Computed values

B1WC run on Te2AsPSe (space group C2/m, no. 12) (remark: doubtful: it includes the strain energy of another functional's geometry) finished: alloy formation enthalpy from the R-3m parent compounds Te2As2Se and Te2P2Se = 8.076 meV per atom